First-principles data

Q: What does r²SCAN give for tetragonal TaAgNiCu in I-4m2?
A: The crystal density is 12.07 g/cc, the mean NN distance is 2.695 Å, the length of lattice vector a is 3.898 Å, the length of lattice vector c is 7.444 Å and the mean bond length between the Ag site and its 12 nearest neighbours is 2.715 Å.

Q: What does r²SCAN give for tetragonal ordered Sc0.8Al0.2N in I4/m?
A: The crystal density is 4.220 g/cc, the mean NN distance is 2.162 Å, the length of lattice vector a is 6.988 Å, the length of lattice vector c is 4.461 Å and the mean bond length between the Al site and its 6 nearest neighbours is 2.163 Å.

Task: estimate the r²SCAN result for tetragonal La2ScAg3 in P4/mmm.
Answer: crystal density 7.206 g/cc, mean NN distance 3.122 Å, length of lattice vector a 3.616 Å, length of lattice vector c 11.39 Å and mean bond length between the La site and its 14 nearest neighbours 3.477 Å

Q: What does HSE give for Ca3SrNb2O9 in P-3m1?
A: The crystal density is 3.975 g/cc, the mean NN distance is 2.076 Å, the length of lattice vector a is 5.659 Å, the length of lattice vector c is 8.098 Å and the mean first-shell distance at the Ca site is 2.746 Å.